crystal; space group; case; expt.; method; remark; result
HgSb₂; I4₁/amd; -; -; PET-OMat-S (machine-learned potential); -; V/N 28.1 Å^3/atom
Ga₂Ti₆C; Fm3̄m; -; -; HSE06; -; computed bandgap energy 0.00 eV
TaLaO₄; I4₁/a; (101) surface plane, 14.6 Å thin film; -; vdW-DF-C09; doubtful: it includes the strain energy of another functional's geometry; specific surface energy 1.28 J/m²
Ga₂MnMg₆; P6̄2m; -; -; PBEsol; not the ground state; "polycrystalline transverse sound velocity 2.993 km s⁻¹; Θ_D (elastic) 370.3 K"
FePt12In3; P4/mmm; neutral Pt vacancy (site 1 of 5), 32-atom cell; -; r²SCAN; -; "electronic DOS in a window of about ±0.4 eV centered on the Fermi energy 0.638 states/eV per atom; spin polarization P close to the Fermi level 5.52 %; M_tot per cell 8.793 μ_B; largest local magnetic moment (spin contribution) 3.579 μ_B"
TaZr₂Se₆; R3̄; atomically thin sheet, 2-layer stack; -; r2SCAN+rVV10+SOC; -; energy of cleavage 0.36 J/m²
Pt₃RhBa₈; R3̄m; neutral oxygen interstitial defect, supercell size: 24 atoms; -; r²SCAN; -; largest host-atom relaxation distance 0.534 Å
Al₄SrO₇; C2/c; hafnium substitutional on aluminum (site 2 of 2), on 1 of 8 sublattice sites; Al4SrO7 (C2/c): optical gap 5.11 eV (powder, doped with 15% Dy3+, combustion synthesis, UV absorption); PBEsol; -; "computed widest DOS gap near the Fermi level E_F 2.897 eV; computed HOMO-LUMO gap 0.000 eV"
Sn₂Au₃Sb₂; C2/m; (110) surface plane, 8.1 Å thin film; -; vdW-DF3-opt1; -; electronic DOS in a window of about ±0.2 eV centered on the Fermi energy 0.445 states/eV per atom
SnIr₂LaSb; Cmme; germanium substitutional on tin, on 1 of 6 sublattice sites; -; HSE06; -; electronic DOS in a window of about ±0.4 eV centered on the Fermi energy 0.399 states/eV per atom
Ti₂Ge; I4/mcm; -; -; TM; -; electronic DOS in a window of about ±0.4 eV centered on the Fermi energy 0.634 states/eV per atom
Zn₂Rh₅Ti; I4/mmm; -; -; MACE-MPA-0 (machine-learned potential); without LO-TO splitting; ω_max(Γ) 213 cm-1
Pd₅VAs; P4/mmm; zinc substitutional on palladium (11-fold site), on 1 of 20 sublattice sites; -; PBEsol+DMFT; -; "max. long-lived d moment (PM state) 2.569 μ_B; largest instantaneous d-electron local moment 2.909 μ_B"
AlTa; I4₁/amd; (100) surface plane, 9.8 Å thin film; -; optB88-vdW; doubtful: it includes the strain energy of another functional's geometry; specific surface energy 2.20 J/m²
CuAgCo₆; C2/m; iridium substitutional on cobalt (next to 2 Ag, 8 Co and 2 Cu), on 1 of 24 sublattice sites; -; PBEsol; -; substitution energy 0.10 eV
Ga₂Mg₂S₅; P3̄m1; atomically thin sheet, 1L nanosheet; -; HISS; -; effective mass of electrons 0.21 m_0